{"compound": "(113) Hf₂NiAl₈ surface", "space_group": "P4/mmm", "system": "no spin", "method": "r2SCAN", "WF [eV]": 4.5}
{"compound": "Li₃P₁₁", "space_group": "Cm", "method": "r²SCAN+rVV10", "shear modulus [GPa]": 23, "modulus of elasticity in tension [GPa]": 57}
{"compound": "Mn₆Co₆Ga₃Ge", "space_group": "R3m", "method": "r2SCAN", "shear modulus [GPa]": 84, "modulus of elasticity in tension [GPa]": 211}
{"compound": "(10-11) ScPt₂B surface", "space_group": "P6₂22", "method": "r2SCAN", "WF [eV]": 3.6}
{"compound": "(001) Bi₂InSe₄I surface", "space_group": "Cmcm", "method": "r²SCAN+rVV10", "E_vac − E_VBM [eV]": 6.6}
{"compound": "SrLaNiRuO₆", "space_group": "Pc", "method": "PBEsol+DMFT at 600 K, paramagnetic", "largest unscreened (instantaneous) local moment along one axis within DMFT [μ_B]": 2.77, "maximum persistent local magnetic moment along one axis in the paramagnetic state (DMFT) [μ_B]": 2.48, "calculated energy gap of the paramagnetic state from dynamical mean-field theory [eV]": 1.5}
{"compound": "zinc diselenide", "space_group": "P-42₁m", "method": "r²SCAN+rVV10", "magnetization M [μB/atom]": 0.0}
{"compound": "(103) W₅Mn₄Ru surface", "space_group": "P4/mmm", "method": "r2SCAN", "WF [eV]": 4.3}
{"compound": "Y2MgO", "space_group": "R-3m", "method": "PBEsol", "enthalpy of formation [eV per atom]": -1.5}
{"compound": "MnAsO4", "space_group": "P21/c", "method": "r²SCAN+U", "bulk elastic modulus [GPa]": 73}
{"compound": "Sr₂Ta₅O₉", "space_group": "P4/mmm", "method": "r2SCAN", "calculated density [g/cm3]": 9.87, "formation energy ΔEcp relative to the most competing phases [meV/atom]": 48, "cohesive energy Ec [eV per atom]": 7.09, "DOS at the Fermi level [per eV per atom]": 0.13}
{"compound": "beta-zirconium nitride iodide", "method": "r²SCAN+rVV10", "volume per atom [Å³/atom]": 21}
{"compound": "ZnHfN₂", "space_group": "P3m1", "method": "HSE06", "calculated VBM–CBM gap [eV]": 3.4}
{"compound": "AlTiNbO₆", "space_group": "Pc", "method": "r2SCAN", "volume per atom [Å³/atom]": 10}
{"compound": "BeAlH₅", "space_group": "P2₁", "method": "r2SCAN", "first-step weight loss due to H₂ release [%]": 7.37}
{"compound": "manganese(II) selenite", "space_group": "Pnma", "method": "r²SCAN+U", "magnetization M [μB/atom]": 0.0}
{"compound": "iron diboride", "space_group": "Pnma", "system": "share: 5", "method": "HSE06 with 5% exact exchange", "HSE06 band gap with 5% exact exchange [eV]": 0.57}
{"compound": "(100) Ti₃AlC surface", "space_group": "Pm-3m", "method": "r2SCAN", "specific surface energy [J/m^2]": 2.1}
{"compound": "K₃NS₂O₆·H₂O", "space_group": "P-1", "method": "r2SCAN", "magnetization M [μB/atom]": 0.0}
{"compound": "(11-20) 27R-carborundum surface", "method": "r²SCAN+rVV10", "E_vac − E_VBM [eV]": 5.6, "observed": "SiC (cubic, F-43m): ionisation energy 7 eV (photoemission threshold)"}
{"compound": "rock-salt lithium bromide", "method": "HSE06", "calculated VBM–CBM gap [eV]": 6.2, "observed": "band gap 7.9 eV"}
{"compound": "(010) K₂GeOS₂ surface", "space_group": "C2/m", "method": "r2SCAN", "specific surface energy [J/m^2]": 0.2}
{"compound": "Ba2H3I", "space_group": "P-3m1", "method": "the RPA on formation and cohesion (on r²SCAN's orbitals)", "E_coh (RPA) [eV per atom]": 3.00, "RPA formation energy [eV per atom]": -1.05}
{"compound": "ternary skutterudite Co₂Sn₃Se₃", "method": "r2SCAN", "bulk elastic modulus [GPa]": 91}
{"compound": "inverse spinel NiFe2O4", "space_group": "Imma", "system": "transition: Curie", "method": "HSE06 fit to orders", "mean-field TC from exchange constants fitted to HSE06 energies of magnetic configurations [K]": 882, "θCW (HSE06, fit to magnetic configurations) [K]": -859, "spin-wave bandwidth (HSE06, total-energy mapping) [meV]": 118, "HSE06 spin wave stiffness coefficient from exchange constants fitted to spin configurations [meV Å²]": 1204}
{"compound": "ordered In₀.₇₅Al₀.₂₅N", "space_group": "Cm", "method": "HSE06", "magnetization M [μB/atom]": 0.0}
{"compound": "NaMn5Cl12", "space_group": "C2/m", "method": "r²SCAN+U+rVV10", "magnetization M [μB/atom]": 1.3}
{"compound": "(001) Sr₃SiS₄ surface", "space_group": "Pmmm", "method": "r2SCAN", "E_vac − E_VBM [eV]": 5.5}
{"compound": "(111) CsKTe₃ surface", "space_group": "Cmc2₁", "method": "r2SCAN", "specific surface energy [J/m^2]": 0.2}
{"compound": "Ta₃Al₂C", "space_group": "P4₁32", "method": "r2SCAN", "magnetization M [μB/atom]": 0.0}
{"compound": "ordered CdGeAs₀.₅P₁.₅", "space_group": "C2", "method": "G0W0@r²SCAN (with r²SCAN's spin-orbit coupling added)", "calculated lowest direct energy gap at the G0W0 level including spin–orbit interaction [eV]": 1.32, "calculated Eg,dir − Eg (G0W0+SOC) [eV]": 0.00}
{"compound": "Co2Mn3O8", "space_group": "Pmn21", "method": "r²SCAN+U", "highest magnetic moment on any atom [μ_B]": 2.58, "magnetisation μ0M [T]": 0.27, "energy gain of the FM state over the most stable alternative spin configuration [meV per magnetic atom]": -43}